Calculated properties

| Formula | Space group | Theory | net magnetic moment μ [μ_B/atom] |
|---|---|---|---|
| Mg2Ni9Ga8 | I4/m | r²SCAN | 0.0 |
| Al3 B1 S6 | Pmn2₁, orthorhombic | r²SCAN | 0.0 |
| Br1 K3 O2 | P4/mmm, tetragonal | r2SCAN+rVV10 | 0.0 |
| ordered Cs₀.₇₅K₀.₂₅Se | Immm, orthorhombic | r2SCAN+rVV10 | 0.0 |